Simulation summary

r²SCAN gives LiPtVZn (space group F-43m, #216) (at the lattice parameters of LiNbPtZn) a Poisson's ratio (Hill) of 0.273, a polycrystalline longitudinal elastic wave velocity v_l of 4.367 km/s, a v_t (polycrystal) of 2.439 km/s and a Debye characteristic temperature from elastic data of 331.3 K.
EAM (force field) gives Ti4CoCu (space group P4/mmm) (+0.5% biaxial strain in the (110) plane) (remark: doubtful: it relaxed to a cell whose proportions differ from the given one's by over 8%) an E(ε) − E(0) of 0.506 meV/atom and a mean in-plane stress (negative in compression) of 1.031 GPa.
vdW-DF-C09 gives IrTa7 (space group Im-3m, #229) a volume per atom of 17.1 Å3/atom.
PBEsol gives AuCaCuSn2 (space group P1, #1) a near-Fermi-level density of states (DOS, window half-width ≈ 0.4 eV) of 0.381 states/eV per atom and a total energy with respect to the P2/c-ordered phase of 2.298 meV/atom.
HISS gives BrDyI (space group P21/m, #11) (at the lattice parameters of LaIBr) a highest spin magnetic moment among all atomic sites of 4.007 μ_B.
r²SCAN gives C2HfN5Nb6 (space group Imm2, #44) (external pressure of 8 GPa) a first-shell C bond distance (max.) of 2.219 Å and a ΔV/V of -2.501 %.
LDA gives IrPt (space group I41/amd) a near-Fermi-level density of states (DOS, window half-width ≈ 0.2 eV) of 1.142 states/eV per atom and a Fermi-surface average of v_F of 4.531 10⁵ m/s.
MGGAC gives C5H11NO2 (space group P21/c, #14) (external pressure of 2 GPa) (remark: doubtful) an effective mass of electrons of 3.49 m_e.
GAM predicts that C7HfNb3Ta3 (space group R3m, #160) (external pressure of 7.5 GPa) has a near-Fermi-level density of states (DOS, window half-width ≈ 0.4 eV) of 0.312 states/eV per atom.
PBEsol predicts that MnCr3Te4 (space group P-42m) (remark: doubtful) has a magnetocrystalline anisotropy energy (positive for an easy axis) of -0.038 meV/atom and a magnetocrystalline anisotropy energy density (positive for an easy axis) of -0.238 MJ/m³.
LDA gives Mo5Ta2Ti (space group I4/mmm, #139) (-1.6% uniaxial deformation along [110]) a calculated electronic band gap of 0.00 eV.
N12 predicts that O6Ru2Sr (space group P-31m, #162) (-0.75% (11-20) biaxial strain) has an E(ε) − E(0) of 0.833 meV/atom and a mean in-plane stress (negative in compression) of -0.981 GPa.
MVS predicts that TaTi2Se6 (space group C2/m) (on the lattice of TaSn2Se6) has a near-Fermi-level density of states (DOS, window half-width ≈ 0.2 eV) of 0.584 states/eV per atom, a spin polarization ratio near the Fermi energy of 82.46 % and a highest spin magnetic moment among all atomic sites of 0.390 μ_B.
BEEF-vdW predicts that bilayer nickelate La326 (external pressure of 8 GPa) has a calculated electronic band gap of 0.00 eV.
rMS-RPBEl predicts that titanium diselenide (space group R-3m, #166) (external pressure of 2 GPa) has a near-Fermi-level density of states (DOS, window half-width ≈ 0.2 eV) of 0.246 states/eV per atom and a Fermi-surface average of v_F of 3.853 10⁵ m/s.
PBEsol gives Cu3IrTa4 (space group Pmmm, #47) a bulk modulus of 219 GPa.